Computed values

GeCSi6 (space group Pm), biaxial ε∥ = -3%, (001) plane
functional: r²SCAN
density of electronic states g(E) within roughly 0.2 eV on either side of the Fermi level: 0.127 states/eV per atom

ordered W0.25Mo0.75N (space group C2/m), under +6.75% shear between [100] and [010]
functional: r²SCAN
density of electronic states g(E) within roughly 0.2 eV on either side of the Fermi level: 0.431 states/eV per atom
elastic strain energy: 38.41 meV per atom
shear stress σs: 17.91 GPa

Bi2RuFeO6 (space group R3)
functional: r²SCAN
density of electronic states g(E) within roughly 0.2 eV on either side of the Fermi level: 0.595 states/eV per atom
electron spin polarization in an energy window around EF: 2.85 %
largest on-site spin moment: 3.925 Bohr magnetons

TiIrO4 (space group I-4m2), +1% uniaxial strain parallel to [110]
functional: PBE
density of electronic states g(E) within roughly 0.2 eV on either side of the Fermi level: 0.610 states/eV per atom
elastic strain energy: 0.571 meV per atom
uniaxial tensile stress (negative in compression): 1.450 GPa

NaYAsBr (space group P4/mmm), biaxial ε∥ = -1%, (001) plane
functional: PBEsol
remark: doubtful
density of electronic states g(E) within roughly 0.2 eV on either side of the Fermi level: 0.032 states/eV per atom

ordered WGe0.5Si1.5 (space group Cm)
functional: PBE
density of electronic states g(E) within roughly 0.2 eV on either side of the Fermi level: 0.127 states/eV per atom

TaVMoSi6 (space group P2), at 3 GPa
functional: PBEsol+SOC
density of electronic states g(E) within roughly 0.2 eV on either side of the Fermi level: 0.404 states/eV per atom

Cu2CdGeO4 (space group I4mm)
functional: r²SCAN
density of electronic states g(E) within roughly 0.2 eV on either side of the Fermi level: 0.368 states/eV per atom